Computed values

Q: What does TPSS give for Cs2PbGeI6 [P4/m] (remark: doubtful: it includes the strain energy of another functional's geometry)?
A: The heat of formation is -1.03 eV per atom.

Q: What does rev-vdW-DF2 give for Ti2Pd3 [Cmcm] (remark: doubtful: it includes the strain energy of another functional's geometry)?
A: The heat of formation is -0.63 eV per atom.